Calculated properties

transition-state theory on rev-vdW-DF2//r2SCAN+rVV10 run on bare W(110), reaction [C4H10O3P]H* + Hf(OtBu)4 → [C4H10O3P]Hf(OtBu)3* + tBuOH (Hf(OtBu)4 = tetrakis(tert-butoxo)hafnium) at a full inhibitor layer of butylphosphonic acid (bound by BuPO3H2 → PC4H10O3* + ½ H2; 5.4 per nm²), less one molecule per cell,, 1.48 nm² cell, gas at 10 Pa (remark: not checked against measurements; a higher saddle may lie on the way; a product has no bond to the surface, and might desorb; an inhibitor lifts off the surface, over an unknown barrier; an unconfirmed saddle; the reference layer relaxed to a lower form; with estimated vibrations) finished: log10 of the reverse rate constant in s⁻¹ (250 °C) = 4.2
transition-state theory on optB88-vdW//r2SCAN+rVV10 run on AlN(0001) with every outermost Al atom capped, 75% by NH2 and 25% by NH3, reaction N-H* + MoF6 → N-MoF5* + HF, 1.00 nm² cell, gas at 10 Pa (remark: r2SCAN+rVV10 missed its lab check on sticking probabilities; a lower path may exist; a proton moves first, over the path's highest saddle; other bonds change too; the polar slab has an unscreened field) finished: log10 of the reverse rate constant in s⁻¹ (250 °C) = 4.5, log10 of the reaction probability per collision (250 °C) = -5.9
transition-state theory on HSE06-D3(BJ)//r2SCAN+rVV10 run on amorphous Al2O3 with 7.2 OH/nm², reaction O-H* + GeCl4 → O-GeCl3* + HCl, 1.11 nm² cell, gas at 10 Pa (remark: r2SCAN+rVV10 missed its lab check on sticking probabilities; one patch of a glass that a learned potential made; the slab has a lower form) finished: log10 of the reverse rate constant in s⁻¹ (250 °C) = 8.7, log10 of the reaction probability per collision (250 °C) = 0.0
transition-state theory on HSE06-D3(BJ)//r2SCAN+rVV10 run on wurtzite CoO(0001) with 5.7 bridging OH per nm² (a model of cobalt's native oxide), reaction OH* + aniline → NHPh* + H2O, 1.40 nm² cell, gas at 10 Pa (remark: r2SCAN+rVV10 missed its lab check on sticking probabilities) finished: log10 of the reverse rate constant in s⁻¹ (250 °C) = 12.9, log10 of the reaction probability per collision (250 °C) = -2.3
transition-state theory on rev-vdW-DF2//r2SCAN+rVV10 run on clean (110) facet of Mo, reaction MoO2Cl2 → MoOCl2* + O* at a full inhibitor layer of aniline (bound by aniline → C6H6N* + ½ H2; 2.6 per nm²), 1.54 nm² cell, gas at 10 Pa (remark: not checked against measurements; the inhibitors move aside, over an unknown barrier; with estimated vibrations) finished: log10 of the reverse rate constant in s⁻¹ (400 °C) = 11.5
transition-state theory on r2SCAN+rVV10 run on clean (0001) facet of Ru, reaction Ru(cymene)(chd) → C16H21Ru* + H* (by C-H scission; Ru(cymene)(chd) = (1,3-cyclohexadiene)(p-cymene)ruthenium), 1.01 nm² cell, gas at 10 Pa (remark: this method missed its lab check on sticking probabilities; a higher saddle may lie on the way; crowded by its periodic images; with estimated vibrations) finished: log10 of the reverse rate constant in s⁻¹ (250 °C) = 3.5, log10 of the reaction probability per collision (250 °C) = 0.0
transition-state theory on rev-vdW-DF2//r2SCAN+rVV10 run on amorphous HfO2 with 6.7 OH per nm², reaction O-[C5H13O2Si]* + Hf(OtBu)4 → O-Hf(OtBu)3* + [C5H13O2Si]OtBu* (Hf(OtBu)4 = tetrakis(tert-butoxo)hafnium) at a full inhibitor layer of trimethoxy(propyl)silane (bound by Si(nPr)(OMe)3 + H* → SiC5H13O2* + CH4O; 2.5 per nm²), 1.19 nm² cell, gas at 10 Pa (remark: not checked against measurements; a higher saddle may lie on the way; an unconfirmed saddle; one patch of a glass that a learned potential made; other bonds change too; with estimated vibrations) finished: log10 of the reverse rate constant in s⁻¹ (250 °C) = 4.4
transition-state theory on rev-vdW-DF2//r2SCAN+rVV10 run on clean (111) facet of Cu, reaction Hf(NMe2)4 → C8H23HfN4* + H* (by C-H scission; Hf(NMe2)4 = tetrakis(dimethylamido)hafnium) at a full inhibitor layer of acetic acid (bound by AcOH → C2H3O2* + ½ H2; 6.7 per nm²), less one molecule per cell,, 1.48 nm² cell, gas at 10 Pa (remark: not checked against measurements; a product has no bond to the surface, and might desorb; with estimated vibrations) finished: log10 of the reverse rate constant in s⁻¹ (250 °C) = 11.1
transition-state theory on rev-vdW-DF2//r2SCAN+rVV10 run on amorphous SiO2 with 4.1 OH/nm², reaction O-H* + MoCp2H2 → O-MoH(C5H5)2* + H2 (MoCp2H2 = bis(cyclopentadienyl)dihydridomolybdenum), 1.45 nm² cell, gas at 10 Pa (remark: this method missed its lab check on sticking probabilities; a higher saddle may lie on the way; one patch of a glass that a learned potential made; the reference surface relaxed to a lower form; the slab has a lower form; the surface rearranged as it relaxed) finished: log10 of the reverse rate constant in s⁻¹ (250 °C) = -0.1, log10 of the reaction probability per collision (250 °C) = -6.9
transition-state theory on HSE06-D3(BJ)//r2SCAN+rVV10 run on amorphous Ta2O5 with 4.7 OH per nm², reaction O-H* + MoO2Br2 → O-MoO2Br* + HBr, 1.27 nm² cell, gas at 10 Pa (remark: r2SCAN+rVV10 missed its lab check on sticking probabilities; a lower path may exist; one patch of a glass that a learned potential made; the product isn't quite the equation's; the slab has a lower form; with estimated vibrations) finished: log10 of the reverse rate constant in s⁻¹ (250 °C) = 10.7
transition-state theory on optB88-vdW//r2SCAN+rVV10 run on NH/TiN(111) (1 ML, adsorbed at the next-layer N sites), reaction N-H* + MoO2Cl2 → N-MoO2Cl* + HCl, 0.93 nm² cell, gas at 10 Pa (remark: r2SCAN+rVV10 missed its lab check on sticking probabilities) finished: log10 of the reverse rate constant in s⁻¹ (250 °C) = -1.1, log10 of the reaction probability per collision (250 °C) = -6.3
transition-state theory on optB88-vdW//r2SCAN+rVV10 run on native oxide of tungsten, modeled as amorphous WO3 with 4.1 OH per nm², reaction [C4H9S]* + MoO2Cl2 → Cl* + [C4H9S]MoO2Cl at a full inhibitor layer of butanethiol (bound by BuSH + OH* → C4H9S* + H2O; 4.1 per nm²), less one molecule per cell,, 1.46 nm² cell, gas at 10 Pa (remark: not checked against measurements; from a constrained structure, not a true saddle; in the adsorbed product the ligand only bridges to the surface; one patch of a glass that a learned potential made; other bonds change too; with estimated vibrations) finished: log10 of the reverse rate constant in s⁻¹ (400 °C) = 10.3
transition-state theory on r2SCAN+rVV10 run on hydroxylated m-ZrO2(-111) surface (4.5 bridging OH/nm²), reaction MoCl5 → MoCl4* + Cl* at a full inhibitor layer of acetylacetone (enol) (bound by Hacac + OH* → C5H7O2* + H2O; 3.0 per nm²), less one molecule per cell,, 1.33 nm² cell, gas at 10 Pa (remark: not checked against measurements; an unconfirmed saddle; the reference layer relaxed to a lower form; with estimated vibrations) finished: log10 of the reverse rate constant in s⁻¹ (400 °C) = 10.0, log10 of the forward rate per site in s⁻¹, ignoring the reverse reaction (400 °C) = 4.1
transition-state theory on rev-vdW-DF2//r2SCAN+rVV10 run on bare C54-TiSi2(001), reaction butanal → C4H7O* + H* (by C-H scission), 1.57 nm² cell, gas at 10 Pa (remark: this method missed its lab check on sticking probabilities; other bonds change too; the slab has a lower form) finished: log10 of the reverse rate constant in s⁻¹ (250 °C) = 9.4, log10 of the reaction probability per collision (250 °C) = 0.0
transition-state theory on optB88-vdW//r2SCAN+rVV10 run on pristine NiAl(110), reaction MoO2Cl2 → MoO2Cl* + Cl*, 0.92 nm² cell, gas at 10 Pa (remark: r2SCAN+rVV10 missed its lab check on sticking probabilities; a higher saddle may lie on the way) finished: log10 of the reverse rate constant in s⁻¹ (250 °C) = 11.6
transition-state theory on rev-vdW-DF2//r2SCAN+rVV10 run on β-Si3N4(0001) with 6.0 OH and 6.0 NH per nm², carrying the product of O-H* + Ru(EtCp)2 → O-Ru(EtCp)* + EtCpH, reaction Ru(EtCp)* + H2 → RuH(EtCp)* + H* (with that H on an atom that held the fragment), 1.50 nm² cell, gas at 10 Pa (remark: not checked against measurements; the slab has a lower form) finished: log10 of the reverse rate constant in s⁻¹ (250 °C) = 8.9